Simulation summary

vdW-DF-cx run on potassium indium scandium sulfide K2InScS4 in #164 finished: volume = 23.2 Å³/atom
HSE06 run on LiTiPdAl intermetallic in #216, constrained to the LiZrPdAl lattice finished: theoretical smallest direct gap = 1.384 eV
optB88-vdW run on CaMg2P2O8 in #147 finished: volume = 13.5 Å³/atom
PBEsol+DMFT run on TiMo2CN2 in #156 finished: largest lasting moment of a d shell in the paramagnet = 0.154 μB, largest instantaneous moment of a d shell = 1.689 μB, mass enhancement of the quasiparticles = 1.155